Simulation summary

an m-Hf0.5Zr0.5O2 (101) slab in vacuum (P21/c, 12 cation layers) (Hf and Zr alternating from plane to plane, clean and uncapped) was studied in r2SCAN on r2SCAN+rVV10 geometries (remark: not checked against measurements), where its surface energy per unit area (mean of both faces) equals 1.77 J m⁻², its energy with respect to the bulk monoclinic (P21/c) phase equals 379.2 meV per cation and its size of the vacuum-level shift from one face to the other equals 0.01 eV. Within ωB97M-V//r2SCAN+rVV10, the reaction NH3(g) + H* → NH2* + H2(g) (exchange with a surface group; the molecule's H atom bonds to the surface group's H atom, and the rest of the molecule stays on the surface) at a surface Ga atom on otherwise clean GaN(11-20) (1.14 nm² cell) (remark: not checked against measurements; a higher saddle may lie on the way; the barrier may be largely the molecule's release from another site; the saddle covers only a later part of the step) is found to have an activation barrier relative to the adsorbed state of 1.80 eV, a ΔE‡ measured from the infinitely separated reactants of -0.09 eV, a ΔE‡_rev (adsorbed products) of 0.13 eV and an overall reaction barrier, maximum energy rise from any state to a subsequent state, including product desorption of 1.80 eV. Within ωB97M-V//ωB97X-D3(BJ), the gas-phase dissociation NiF(dmap)⁻ → NiF⁻ + dmap (dmap: 1-dimethylamino-2-propoxo) (remark: not checked against measurements; a ground state's spin is unsure; an electronic state is unsure) is found to have a dissociation energy D_0 of 3.92 eV. Within PBEsol, the Ruddlesden–Popper (RP) compound Sr2TiO4 ((001) film at +2% biaxial strain, space group Fmm2) (remark: not checked against measurements) is found to have a lowest optical phonon frequency ω(Γ) for the 28-atom cell with no LO-TO correction of 27 cm^-1 and a frequency of the hardest optical Γ mode in the 28-atom cell with no LO-TO correction of 762 cm^-1. amorphous Al3Zr (melt-quenched, atoms at rest) was studied in LDA + Kubo-Greenwood on PBEsol geometries (remark: the same calculation in r2SCAN missed its lab check on glasses; a learned potential made the glass), where its residual resistivity equals 161 micro-ohm cm. A Hf atom (in C9H23HfN3; bonded to 3 N, and to 2 O of the surface) of the adsorbed product of the step O-Hf(NEtMe)3* + H → O-Hf(NEtMe)2(NMeCHMe)* + H2 (earlier: Hf(NEtMe)4 binds at O-H and loses NEtMe as HNEtMe) on SiO2(101) (α-cristobalite, single SiOH: 4.9 nm⁻²) (coverage 0.61 × 10¹⁴ cm⁻²) was studied in r2SCAN ΔSCF on r2SCAN+rVV10 geometries (remark: not checked against measurements; the product may have lower forms; less sure for a transition metal in a compound), where its Hf 4f7/2 binding energy minus that of Hf coordinated to 4 N in gas-phase TEMAHf equals 0.48 eV, its initial-state part of the Hf 4f7/2 shift (relative to Hf bonded to 4 N in gaseous Hf(NEtMe)4) equals 1.20 eV and its final-state (screening) part of the Hf 4f7/2 shift (relative to Hf bonded to 4 N in gaseous Hf(NEtMe)4) equals -0.72 eV. Y-substituted polar orthorhombic HfO2 with Y on 12.5% of cation sites and 3.12% of the O sites vacant to compensate it ((001) film, biaxial strain ε = 0%, one quasi-random cation arrangement in a Hf28Y4O62 cell) was studied in r2SCAN+rVV10, where its mean BEC of Y equals 3.94 e, its mean BEC of Hf equals 5.13 e and its mean BEC of O equals -2.57 e. Ru(acac)2(CO)2 adsorbed on Ru(0001) precovered with 12.6 Si per nm² (1.59 nm² cell, acac: acetylacetonate) was studied in RPBE//rev-vdW-DF2 (remark: the same calculation in rev-vdW-DF2 missed its lab check on clean surfaces; the surface itself rearranges; an adsorbed state may be short-lived; the layer has a lower arrangement that the search missed; the search may have missed a lower arrangement of the layer; it binds differently on the clean surface), where its change in adsorption energy relative to the clean surface (positive = weaker binding) equals -0.14 eV.